Sc₅RhPd₄ (101) surface in P4/mmm, no. 123, 12.8 Å thin film / DFT-HSE06 (remark: doubtful: it includes the strain energy of another functional's geometry) / specific surface energy: 1.7 J/m^2
SrAu₆Ge (11-20) surface in R-3m, no. 166, 17.1 Å thin film / DFT (LDA) (remark: doubtful: it includes the strain energy of another functional's geometry) / specific surface energy: 1.2 J/m^2
Pb₃SSe₂ (010) surface in C2/c, no. 15, 12.8 Å thin film / DFT-HSE06 (remark: doubtful: it includes the strain energy of another functional's geometry) / specific surface energy: 0.3 J/m^2
Ti₂SnO₆ (10-10) surface in P-31m, no. 162, 13.0 Å thin film / SevenNet-0 (machine-learned potential) / specific surface energy: 1.4 J/m^2
La₃RhAl₃Sn₂ (10-10) surface in P-62m, no. 189, 6.4 Å thin film / DFT-r2SCAN / specific surface energy: 0.9 J/m^2
Hf₃BSe₃ (010) surface in P2₁/m, no. 11, 7.1 Å thin film / DFT-r2SCAN / specific surface energy: 1.5 J/m^2
Mg₂InBi (100) surface in Pmmn, no. 59, 8.0 Å thin film / rev-vdW-DF2 (remark: doubtful: it includes the strain energy of another functional's geometry) / specific surface energy: 0.4 J/m^2
Sc₅SbSe₅ (100) surface in C2/m, no. 12, 11.5 Å thin film / DFT-PBEsol / specific surface energy: 1.4 J/m^2
Bi₃InS₆ (010) surface in P2₁/m, no. 11, 4.0 Å thin film / DFT (LDA) (remark: doubtful: it includes the strain energy of another functional's geometry) / specific surface energy: 0.5 J/m^2
KNaEuNbO₅ (100) surface in P4/nmm, no. 129, 8.5 Å thin film / HSEsol (remark: doubtful: it includes the strain energy of another functional's geometry) / specific surface energy: 0.8 J/m^2
K₂CaBr₄ (100) surface in C2/m, no. 12, 18.3 Å thin film / DFT-r2SCAN / specific surface energy: 0.2 J/m^2
Ag₉Cu (110) surface in P4/mmm, no. 123, 8.1 Å thin film / DFT-r2SCAN / specific surface energy: 1.0 J/m^2
NiAl₅ (11-20) surface in P-3m1, no. 164, 4.2 Å thin film / DFT-r2SCAN / specific surface energy: 1.3 J/m^2
CaNiGa₂ (110) surface in Cmcm, no. 63, 11.2 Å thin film / SG4 (remark: doubtful: it includes the strain energy of another functional's geometry) / specific surface energy: 1.4 J/m^2
Sr₂Ga₃ (001) surface in Cmcm, no. 63, 6.5 Å thin film / r²SCAN+D3(BJ) / specific surface energy: 1.0 J/m^2
Cu8In in I4/mmm, (100) surface, 11.6 Å film / DFT-HSE06 (remark: doubtful: it includes the strain energy of another functional's geometry) / specific surface energy: 1.4 J/m^2
CaPt₂Ga₂ (100) surface in I4/mmm, no. 139, 8.2 Å thin film / r²SCAN+rVV10 / specific surface energy: 1.3 J/m^2
InAu₃Sn (100) surface in Pmmn, no. 59, 7.4 Å thin film / BLYP (remark: doubtful: it includes the strain energy of another functional's geometry) / specific surface energy: 0.3 J/m^2
Co₂Pt (100) surface in C2/m, no. 12, 11.6 Å thin film / DFT-PBEsol / specific surface energy: 2.6 J/m^2
Sr₂LaTe₃ (10-10) surface in P-3m1, no. 164, 11.9 Å thin film / DFT-r2SCAN / specific surface energy: 0.8 J/m^2
ZrTiPdIn in P4mm, (110) surface, 12.8 Å film / DFT-PBEsol / specific surface energy: 1.5 J/m^2
ordered Ta₀.₈Nb₀.₂Ir (110) surface in P4/mmm, no. 123, 8.1 Å thin film / rev-vdW-DF2 (remark: doubtful: it includes the strain energy of another functional's geometry) / specific surface energy: 3.2 J/m^2
Mn₃P (001) surface in Cmcm, no. 63, 8.6 Å thin film / PET-OMat-S (machine-learned potential) (remark: not the ground state) / specific surface energy: 2.2 J/m^2
YScN₂ (110) surface in I4₁/amd, no. 141, 9.9 Å thin film / AM05 (remark: doubtful: it includes the strain energy of another functional's geometry) / specific surface energy: 2.3 J/m^2
LaCu₂P₂ (101) surface in I4/mmm, no. 139, 11.0 Å thin film / DFT-r2SCAN / specific surface energy: 1.0 J/m^2
Co₅Pt₄Ni₄ (100) surface in I4/m, no. 87, 9.2 Å thin film / PET-OMat-S (machine-learned potential) / specific surface energy: 2.2 J/m^2
Ta₅W₄ (110) surface in I4/mmm, no. 139, 6.8 Å thin film / DFT-r2SCAN / specific surface energy: 3.0 J/m^2
CoPt2 in Cmcm, (001) surface, 5.7 Å film / SevenNet-l3i5 (machine-learned potential) / specific surface energy: 2.0 J/m^2
Cs₂Pt₃Te₄ (110) surface in Fmmm, no. 69, 9.0 Å thin film / DFT-PBEsol / specific surface energy: 0.7 J/m^2
ordered HfTa₀.₅Nb₀.₅Ge (001) surface in Immm, no. 71, 14.7 Å thin film / DFT-HSE06 (remark: doubtful: it includes the strain energy of another functional's geometry) / specific surface energy: 1.9 J/m^2
monoclinic NiTi (100) surface, 11.3 Å thin film / PET-MAD-S 1.6 (machine-learned potential) / specific surface energy: 2.4 J/m^2
TiPd₄ (001) surface in I4/m, no. 87, 5.8 Å thin film / mBEEF (remark: doubtful: it includes the strain energy of another functional's geometry) / specific surface energy: 1.6 J/m^2